Calculated properties

[r2SCAN] monoclinic ZrO2, substitutional Ga impurity at the Zr site complexed with a substitutional Al impurity at the Zr site, ground-state configuration in each charge state (remark: its two charges lie on unlike sites or axes; not checked against measurements): (0/2−) transition level above the valence band = 0.85 eV, pressure coefficient of the (0/-2) transition level relative to the valence band maximum = 5 meV/GPa, pressure derivative of the (0/-2) level depth below the conduction-band minimum = -4 meV/GPa
[PBEsol on r²SCAN geometries] F-bearing amorphous SiO2, rearranged, one impact of a neutral 50 eV Ar atom, 0 K slab, normal-incidence trajectory whose line lies 0.81 Å from F at the top and 1.47 Å from Si 1.3 Å under the top (remark: not checked against measurements; a longer run might end differently; one trajectory, not a mean; a learned potential made the glass): lasting energy change of the relaxed slab holding the Ar and whatever left it, at rest, relative to the untouched slab and the free projectile = 2.96 eV
[r2SCAN] niobium nitride (Nb2N) (space group #162), Mn dissolved, rich limits from the elemental reference phases or the onset of spontaneous vacancy formation, neglecting secondary compound phases (remark: this method missed its lab check): Q (V_Nb mechanism, equilibrium, Nb-rich, from the most stable site) = 5.77 eV, N-rich equilibrium activation enthalpy of diffusion via V_Nb, with its most stable site as the zero of energy = 4.19 eV
[r²SCAN ΔSCF on r²SCAN+rVV10 geometries] bare monoclinic-phase HfO2 (001) substrate, C atom (in C4H10AlO; bonded to 3 H and C; one of 2 alike) of reacted AlMe2(OiPr) (split into C4H10AlO (on Hf and O) and CH3 (on Hf)), at a coverage of 0.95/nm² (remark: not checked against measurements; the surface is metastable, as it has a lower form; other products may be lower): C 1s CLS (zero at C attached to 3 H and C in gas-phase Me2AlOiPr) = -0.01 eV, initial-state part of the C 1s shift (relative to C bonded to 3 H and C in gaseous AlMe2(OiPr)) = 1.00 eV, final-state part of the C 1s core-level shift relative to C bonded to 3 H and C in gas-phase AlMe2(OiPr) = -1.01 eV
[PBEsol ΔSCF on r²SCAN+rVV10 geometries] chlorinated α-phase Al2O3(0001) bearing 5.1 terminal chlorine (Cl) and 5.1 bridging OH groups per nm², N atom (in C4H12NSi; bonded to 2 C and Si, and to Al of the surface) of the adsorbed product of the step O-H* + SiH2(NEt2)2 → O-SiH2(NEt2)* + HNEt2, at a coverage of 0.73/nm² (remark: not checked against measurements; the product may have lower forms): N 1s chemical shift of binding energy relative to N bonded to 2 C and Si in free-molecule SiH2(NEt2)2 = 1.65 eV
[r²SCAN+rVV10] isolated Fe adatom on H-covered Ru(0001) (1 ML H, fcc sites): adatom–H bond length (shortest) at the lowest-barrier diffusion transition state = 1.77 Å, vertical distance above the clean surface's outermost atom at the saddle of the minimum-barrier hop = 0.92 Å, Bader charge at the saddle point of the lowest-barrier hop = 0.64 e, unsigned Hirshfeld spin moment of the adatom in the transition state for the easiest hop = 3.42 μ_B
[rev-vdW-DF2//r²SCAN+rVV10] hexafluorobutadiene adsorbed on Si(111), with one Cl on each top Si atom, molecular adsorption, coverage 0.87 nm⁻² (remark: not checked against measurements): electronic adsorption energy ΔE_ads, exothermic negative = -0.27 eV
[HSE06] 4H-SiC (space group P63mc), S on C's site next to interstitial C, in its lowest form at each charge (remark: not checked against measurements): hydrostatic strain-induced shift in formation energy for charge state q = +1 at ΔV/V = -1.5%, with EF at the valence band maximum = 458 meV, hydrostatic strain-induced shift in formation energy for charge state q = +1 at ΔV/V = +1.5%, with EF at the valence band maximum = -447 meV, change in defect formation energy at -2% biaxial strain in the (001) plane for charge state +1, with the Fermi level at the VBM = 1496 meV, change in defect formation energy at +2% biaxial strain in the (001) plane for charge state +1, with the Fermi level at the VBM = -1312 meV, formation energy at -1% strain under [100] uniaxial stress relative to the unstrained crystal, charge state +1, energetically most favourable orientation, Fermi level at the valence band maximum = 185 meV, formation energy at +1% strain under [100] uniaxial stress relative to the unstrained crystal, charge state +1, energetically most favourable orientation, Fermi level at the valence band maximum = -355 meV
[r²SCAN with half a core hole] InGaZnO4 (amorphous, low density, 5.53 g/cm³), O atom (neighbours In at 2.06 Å (which has 5 O), In at 2.07 Å (5 O), In at 2.23 Å (6 O)), sample 7, generated by quenching, no defect introduced, smeared by 1 eV, energy axis anchored to the peak position measured for ZnO (remark: such values missed their lab check; a learned potential made the glass): O K-edge onset energy (σ = 0.25 Mb) = 531.28 eV, spectral centroid Ec of the oxygen K-edge absorption in the range 528 to 548 eV = 538.19 eV, energy of the 1st of 2 peaks in the oxygen K-edge X-ray absorption spectrum = 533.8 eV, absorption peak position E_peak at the O K edge (peak 2 of 2) = 537.0 eV
[harmonic transition-state theory on optB88-vdW//rev-vdW-DF2] surface reaction Mo(NH3)P(ads) → MoP(ads) + NH3(ads) on Mo/N-terminated β-Mo2N(001) (remark: the same calculation in rev-vdW-DF2 missed its lab check on barriers): log10 of the forward rate constant in s⁻¹ at 200 °C = 3.8, log10 of the forward rate constant in s⁻¹ at 300 °C = 5.3, log10 of the forward rate constant in s⁻¹ at 400 °C = 6.4
[r²SCAN on HSE06 geometries] zinc-blende SiGe (space group #216), substitutional Co impurity at the Si site, an ordered alloy, charge -1, spin 1, about Cs symmetry, nucleus: Ge with 3 Si at 2.39 to 2.41 Å and 1 Co at 2.41 Å, 2.41 Å from the atom with the most spin (remark: rough, as it's sensitive to the k-mesh; the isotropic part lacks core polarization): a_iso(⁷³Ge) = 12.1 MHz, anisotropic ⁷³Ge hyperfine coupling constant b (A∥ = a + 2b) = 3.71 MHz
[optB88-vdW//rev-vdW-DF2] the reaction Mo(N(CH3)2)4* → Mo(CH3NCH2)(N(CH3)2)3* + H* on Mo(321) precovered with 10.8 NH per nm², 1.67 nm² cell (remark: the same calculation in rev-vdW-DF2 missed its lab check on clean surfaces' barriers; the clean surface was searched harder than the layer; it binds differently on the clean surface): transition-state energy relative to that on the clean surface, both referenced to the gas phase = 3.74 eV
[HSE06 on r²SCAN geometries] amorphous InZnO_x (In/Zn = 1/1), Zn atom (bonded to 4 O; 3.32 Å from the defect) at an O vacancy holding one H (charge +1; as H on metal; the missing O was bonded to 3 In and 1 Zn; nearest metals Zn at 1.8 Å, In at 2.2 Å, In at 2.3 Å, In at 2.8 Å and In at 2.9 Å) (remark: such values missed their lab check; a learned potential made the glass; the sign means little, as η is near 1): electric quadrupole interaction constant C_Q(⁶⁷Zn) = -17.9 MHz
[r2SCAN] amorphous In-Ga-Zn oxide (In:Ga:Zn = 3:2:1), O atom (bonded to 2 In and 2 Zn at 2.05 to 2.22 Å), defect-free, quenched sample 5 (remark: such values missed their lab check; a learned potential made the glass): ¹⁷O C_Q = 2.72 MHz, η (EFG) = 0.53
[r²SCAN+rVV10] β-Si3N4(0001) with 6.0 NH2 and 6.0 NH per nm², gain peak (mostly the N-H stretch of weakly hydrogen-bonded NH2 bonded to Si) in the infrared difference spectrum (after less before, reacting groups only, field normal to the surface, 20 cm-1 line width) of the step N-H* + HfI4 → N-HfI3* + HI, 1.5 nm² cell (remark: such values missed their lab check in r2SCAN+rVV10; the product may have lower forms): band position (harmonic approximation) = 3431 cm^-1
[PBEsol] lithium and titanium co-doped zinc blende AlN, 2.08 at.% Li and 4.17 at.% Ti on the cation sublattice, zero pressure, one Al45Ti2LiN48 SQS (remark: not checked against measurements): a-axis lattice constant = 4.389 Å